DFT results

LaSbF8 (space group P21/m) by r2SCAN -> highest mode slope 2.4 cm-1/GPa, highest mode Gruneisen parameter 0.11, least Gruneisen parameter of modes from 50 cm-1 -1.8, bulk modulus 30 GPa
In3Se4 (space group R-3m, #166) by r²SCAN+rVV10 -> highest mode slope 2.8 cm-1/GPa, highest mode Gruneisen parameter 0.51, least Gruneisen parameter of modes from 50 cm-1 0.32, bulk modulus 36 GPa
Li4(OH)3Cl (space group P21/m) by r2SCAN -> highest mode slope 4.3 cm-1/GPa, highest mode Gruneisen parameter 0.03, least Gruneisen parameter of modes from 50 cm-1 -0.16, bulk modulus 22 GPa
CuAu-ordered InGaSb2 by r²SCAN+rVV10 -> highest mode slope 5.2 cm-1/GPa, highest mode Gruneisen parameter 1.24, least Gruneisen parameter of modes from 50 cm-1 1.24, bulk modulus 50 GPa